Computed values

PBEsol gives HfNb₂O₈Ti (space group #35) an E_f of -2.92 eV per atom.

r²SCAN predicts that Ag₂InO₄Sc (space group #164) has an E_f of -1.87 eV per atom.

SG4 gives CGe₅PbSi₄Sn (space group #146) (remark: doubtful: it includes the strain energy of another functional's geometry) an E_f of 0.29 eV per atom.

PBEsol predicts that YAgSSe (space group P21) has an E_f of -1.31 eV per atom.

HSE06 predicts that AlNbO4 (space group P21212) has an E_f of -2.91 eV per atom.

HSE06 predicts that Y2Au2ZnHg2 (space group Cm) has an E_f of -0.61 eV per atom.

MACE-MPA-0 (machine-learned potential) gives Ag₅AlPd₃ (space group #44) an E_f of -0.19 eV per atom.

PBEsol predicts that HgMgSTe₃Zn₂ (space group #6) has an E_f of -0.48 eV per atom.

LDA predicts that As₅PSc₆ (space group #12) (remark: doubtful: it includes the strain energy of another functional's geometry) has an E_f of -1.50 eV per atom.

PET-MAD-S 1.6 (machine-learned potential) predicts that Au₃Ge (space group #194) has an E_f of 0.16 eV per atom.

PBEsol gives chalcopyrite cadmium germanium diarsenide an E_f of -0.06 eV per atom. Experiment gives it a formation enthalpy of -64.8 kJ/mol, or -0.168 eV/atom.

r²SCAN+SOC predicts that Rh₂Ti (space group #65) (remark: doubtful: it includes the strain energy of another functional's geometry) has an E_f of -0.76 eV per atom.